Simulation summary

r2SCAN+rVV10 predicts that Ta2SnTe4 (P21/c) has a Bader volume averaged over Sn sites of 21.4 Å3, a Bader volume averaged over Ta sites of 15.6 Å3 and a Bader volume averaged over Te sites of 35.8 Å3.

r2SCAN+rVV10 predicts that LiCd2GaSe4 (I-4) has a valence-band separation Ev1 − Ev2 of 0.00 eV.

DFT (r2SCAN) predicts that PtMgCa (Pnma) has a CIE L* of 84, a CIE 1976 a* coordinate of -5, a CIELAB b* (+ yellow, − blue) of 12 and a chroma in the CIE L*a*b* colour space of 13.

DFT (r2SCAN) gives AgCu4Tb (F-43m) a CIE L* of 82, a CIE 1976 a* coordinate of -4, a CIELAB b* (+ yellow, − blue) of 7 and a chroma in the CIE L*a*b* colour space of 8.

DFT (r2SCAN) predicts that Ga4Pt2La3 (C2/m) has a La 5d PDOS at EF (states/eV/La atom) of 0.43, a La 4f PDOS at EF (states/eV/La atom) of 0.066, a Pt 5d PDOS at EF (states/eV/Pt atom) of 0.14, a Ga 4s PDOS at EF (states/eV/Ga atom) of 0.020 and a Ga 4p PDOS at EF (states/eV/Ga atom) of 0.28.

DFT (r2SCAN) gives Ta2YN4 (Cmcm) a real permittivity ε′ at 633 nm of 7.5 and an imaginary part of the relative permittivity at 633 nm of 6.1.

r2SCAN+rVV10 gives NpKH2Cl8 (P-1) a largest spin magnetic moment in an atom-centered sphere of 2.15 Bohr magnetons.

DFT (r2SCAN) predicts that Pt10LaSr (Pmmm) has an electronic DOS at the Fermi energy of 0.64 per eV per atom.

r2SCAN+rVV10 predicts that NpCl2F2 (P-1) has a magnitude of the spin contribution to the neptunium magnetic moment in the presence of SOC of 2.48 Bohr magnetons.

r2SCAN+rVV10 predicts that AlCs2BSe4 (C2) has a hull distance of 43 meV per atom, an E_coh per atom of 3.86 eV/atom and a calculated density of 4.11 g/cm^3.

r2SCAN+rVV10 gives Hf3VS8 (C2/m) a saturation magnetization of 0.044 T and a spin polarization ratio at the Fermi level of 95 %.

r2SCAN+rVV10 predicts that CoH4C6O3 (P-1) has a n(Co 3d) per atom summed over filled states of 7.7, a DOS-weighted average of E − E_VBM over occupied Co 3d states of -2.20 eV, a n(H 1s) per atom summed over filled states of 0.6, a DOS-weighted average of E − E_VBM over occupied H 1s states of -6.02 eV, a n(C 2p) per atom summed over filled states of 2.6 and a DOS-weighted average of E − E_VBM over occupied C 2p states of -5.50 eV.